We ran GFN1-xTB (tight binding) on laitakarite (Bi4Se3) (-1.5% uniaxial deformation along [1-100]) and found that its wavenumber of the lowest-lying optical phonon at the Brillouin zone centre (negative if imaginary) is 24.64 cm⁻¹.